compound	space group	method	result
Sr<sub>4</sub>PdZn intermetallic	C2/c	r2SCAN	Sr–Pd nearest-neighbor distance 3.10 Å; Sr–Zn nearest-neighbor distance 3.24 Å
Cu(HSeO<sub>3</sub>)<sub>2</sub>	P2<sub>1</sub>/c	r²SCAN shifted to the HSE06 gap	direct absorption onset at α = 1 μm⁻¹ 4.34 eV; calculated offset of the absorption onset above the band gap 0.05 eV; direct absorption onset at α = 10 μm⁻¹ 4.34 eV; α<sub>direct</sub> at λ = 589 nm 0.00 per μm; η<sub>max</sub> of an ideal 0.5 μm thick solar cell (direct transitions only) 0.0 %